Computed values

We ran r²SCAN+U on CrSbF4 (space group Pmn21) and found that its electron occupation of the 2p subshell per fluorine atom is 5.6 and its mean energy of the filled fluorine 2p states measured from the valence band edge is -5.97 eV.

When C11H14AuCl4NOS (space group P-1) is calculated with r²SCAN+rVV10, the electron occupation of the 2p subshell per nitrogen atom is 3.5, the mean energy of the filled nitrogen 2p states measured from the valence band edge is -6.63 eV, the electron occupation of the 1s subshell per hydrogen atom is 0.7, the mean energy of the filled hydrogen 1s states measured from the valence band edge is -5.12 eV, the electron occupation of the 5d subshell per gold atom is 9.0 and the mean energy of the filled gold 5d states measured from the valence band edge is -3.81 eV.